DFT results

TiO2(B), neutral Ti monovacancy (V_Ti) (6-fold site), periodic cell with 36 atoms by GGA-PBE (remark: doubtful) -> net spin magnetization integrated over the cell 4 μB
trigonal HfLi2F6 [P-31m, trigonal], neutral Li monovacancy (V_Li), periodic cell with 27 atoms by MS2 -> net spin magnetization integrated over the cell 1 μB, maximum atom-resolved spin moment 0.072 μB
hexagonal Be3BaO4 [P-62c, hexagonal], neutral Be monovacancy (V_Be) (4-fold site), periodic cell with 64 atoms by GGA-PBE -> net spin magnetization integrated over the cell 2 μB, maximum atom-resolved spin moment 0.236 μB
orthorhombic NbTaO5 [Pmm2, orthorhombic], neutral interstitial H (H_i), periodic cell with 28 atoms by GGA-PBE -> net spin magnetization integrated over the cell 1 μB, maximum atom-resolved spin moment 0.364 μB
tetragonal ScMgSe2I [I-4m2, tetragonal], Sc-site Zr (Zr_Sc), 1-in-5 replacement by r²SCAN -> net spin magnetization integrated over the cell 0.997 μB, maximum atom-resolved spin moment 0.590 μB
orthorhombic Al2Ga4P5As [Pmm2, orthorhombic], neutral P monovacancy (V_P) (site 1 of 5), periodic cell with 48 atoms by GGA-PBEsol (remark: doubtful) -> net spin magnetization integrated over the cell 0.333 μB, maximum atom-resolved spin moment 0.032 μB
PI3 [R-3], neutral F interstitial, 32-atom cell by PBEsol+D3(BJ) -> net spin magnetization integrated over the cell 1 μB, maximum atom-resolved spin moment 0.118 μB
NaH [I4/mmm], neutral H interstitial, under +0.5% of biaxial strain in the (001) plane, 32-atom cell by GGA-PBEsol -> net spin magnetization integrated over the cell 1 μB, maximum atom-resolved spin moment 0.061 μB
InGa5As5Sb [P3m1], neutral Sb-on-Ga antisite (site 5 of 5), 36-atom cell by r²SCAN (remark: doubtful) -> net spin magnetization integrated over the cell 0.222 μB, maximum atom-resolved spin moment 0.030 μB
monoclinic MnCdSe2 [Cm, monoclinic], neutral Mn on the Cd site (Mn_Cd), periodic cell with 32 atoms by GGA-PBEsol -> net spin magnetization integrated over the cell 5 μB, maximum atom-resolved spin moment 4.047 μB
Cd6SSe5 [P3m1], neutral Cd vacancy (site 6 of 6), 36-atom cell by PBE+D3 (remark: doubtful) -> net spin magnetization integrated over the cell 0.312 μB, maximum atom-resolved spin moment 0.054 μB
rhombohedral CaCsH3 [R-3m, rhombohedral], neutral H monovacancy (V_H), biaxially strained by -1% in the (111) plane (ordered-cell indices), supercell of 45 atoms by PW91 (remark: doubtful) -> net spin magnetization integrated over the cell 0.000 μB, maximum atom-resolved spin moment 0.000 μB